Computed values

When a nanosheet of NbReS4 (+4.8% biaxial strain in its plane) is calculated with PBEsol, the E_vac − E_CBM is 5.07 eV.

We ran PBE on Ba2SrSn3O9 [Cmmm] and found that its volume per atom is 14.8 Å³/atom.

We ran PBEsol on ordered Cd0.6Zn0.4S0.6Se0.4 [R3m] (-1.5% uniaxial strain along [1-100]) and found that its conduction-band effective mass is 0.10 m_e.

We ran PBEsol on rocksalt zirconium nitride [Fm-3m] (+1.5% uniaxial strain along [001], other dimensions held) and found that its average DOS within approximately ±0.2 eV of the Fermi level is 0.333 states/eV per atom, its avg. Fermi velocity vF is 10.14 10⁵ m/s, its strain energy is 4.257 meV/atom and its uniaxial stress (tension positive) is 7.924 GPa.

When Ta3V3Ga5 [P63/mmc] is calculated with PBE, the maximum atom-resolved spin moment is 0.000 μ_B.

We ran PW91 on MnFeNi6 [P4/mmm] (+2.4% biaxial strain in the (110) plane, other dimensions held) and found that its average DOS within approximately ±0.2 eV of the Fermi level is 0.793 states/eV per atom, its spin polarization near the Fermi level is -40.93 % and its maximum atom-resolved spin moment is 3.391 μ_B.

We ran rVV10 on Cu2CdSiO4 [P-3m1] (remark: doubtful: it includes the strain energy of another functional's geometry) and found that its ΔEf is -0.96 eV/atom.

We ran r2SCAN on Co3Pd3In2Sn2 [Pmm2] (on the lattice of Co3Pd3In2Bi2) and found that its average DOS within approximately ±0.2 eV of the Fermi level is 0.565 states/eV per atom, its spin polarization near the Fermi level is -28.75 % and its maximum atom-resolved spin moment is 1.781 μ_B.

When K4PbI6 [Pbam] (+3% uniaxial strain along [001]) is calculated with LDA, the volume per atom is 38.1 Å³/atom.

We ran PBE+D3(BJ) on TaW3Se8 [Pmm2] (+3% biaxial strain in the (010) plane) and found that its cell length a is 3.416 angstrom, its unit-cell parameter b is 12.55 angstrom, its c-axis length is 5.925 angstrom, its theoretical density is 8.915 g cm⁻³, its mean NN distance is 2.564 angstrom and its shortest Se–X distance (X in the first shell) is 2.558 angstrom.

We ran HSE06@PBE on Cd3F2Br2Cl2 [Fmmm] (+0.5% uniaxial strain along [001]) and found that its calculated VBM–CBM gap is 3.30 eV.

When AlB6N7 [Fmm2] (at 4 GPa) is calculated with r2SCAN+D3(BJ), the conduction-band effective mass is 0.48 m_e.

We ran PBEsol on ordered In0.5Al0.5P0.5As0.5 [P3m1] and found that its calculated VBM–CBM gap is 0.80 eV.

When ordered CdS0.2Se0.4Te0.4 [R3m] (-1% uniaxial strain along [0001]) is calculated with PBE, the strain energy is 0.612 meV/atom and the uniaxial stress (tension positive) is -0.530 GPa.

We ran PBE on PbSnBi2 [R3m] (remark: doubtful) and found that its average DOS within approximately ±0.2 eV of the Fermi level is 0.244 states/eV per atom.

We ran PBEsol on La2FeAlO6 [P4/mmm] (at 20 GPa) (remark: doubtful) and found that its magnetic moment per atom is 0.16 μB/atom.

When a nanosheet of ordered CrI0.5Br2.5 (+1% biaxial strain in its plane) is calculated with r2SCAN+rVV10 (remark: doubtful), the E_vac − E_CBM is 4.69 eV.

When CuAlSiSe4 [I-4] (+3% biaxial strain in the (001) plane) is calculated with LDA, the volume per atom is 22.5 Å³/atom.

We ran HSE06@PBE on ordered LiTa0.5Nb0.5O3 [R3] and found that its calculated min. direct gap is 5.508 eV.

When MnFe2Ni3 [C2/m] (-1.5% biaxial strain in the (100) plane) is calculated with PBE, the magnetic moment per atom is 1.51 μB/atom.

When ScBi2GaO6 [R-3] is calculated with HSE06, the calculated VBM–CBM gap is 3.91 eV.

When titanium dioxide (TiO2) [P6222] is calculated with PBEsol, the conduction-band effective mass is 1.16 m_e. Experimentally, TiO2 (anatase, I41/amd) has an electron mass of 1 m_e (approximate).

When L21 MnCo2Ge is calculated with r2SCAN, the volume per atom is 11.5 Å³/atom.

When ordered Ta0.5Nb2.5CN2 [C2/m] (+0.8% biaxial strain in the (010) plane) is calculated with r2SCAN, the distance from C to its farthest first-shell neighbor is 2.188 angstrom and the εzz (z normal to the (010) plane) is -0.588 %.